Simulation summary

r2SCAN+rVV10 run on ordered Si0.5Ge0.5O2 in Cmmm, #65, (010) slab, 6.1 Å film finished: electron affinity = 5.3 eV
HSE06 run on FePt2Ni8 in C2/m, #12, (100) slab, 18.5 Å film (remark: doubtful: it includes the strain energy of another functional's geometry) finished: surface energy = 1.7 J/m²
vdW-DF2 run on LaAu2In2 in I4/mmm, #139, (100) slab, 8.7 Å film finished: calculated band gap = 0.0 eV
EAM (force field) run on Fe3Pt2Ni in P4/mmm, #123 finished: elastic constant C44 = 98.12 GPa, Poisson's ratio (Hill average) = 0.388, longitudinal speed of sound in a polycrystal = 3.814 km/s, transverse speed of sound in a polycrystal = 1.630 km/s, elastic Debye temperature = 238.4 K